First-principles data

clean InAs(001)-β2(2×4), reaction Ga(CH3)3(g) → Ga(CH3)2* + CH3* (dissociative adsorption; Ga(CH3)2 goes to the As atom and CH3 to the In atom) at a threefold atom at the trench's edge and the dimer atom that it bears (bare In and bare As), 2.96 nm² cell by r2SCAN+rVV10 (remark: this method missed its lab check on barriers) -> surface reaction barrier from the adsorbed reactant, E$_{act}$ 0.00 eV, apparent activation energy (TS relative to the separated reactants) -0.82 eV, E$_{a}$,rev 0.36 eV, ΔE‡_overall, largest rise from any state to a subsequent one 0.00 eV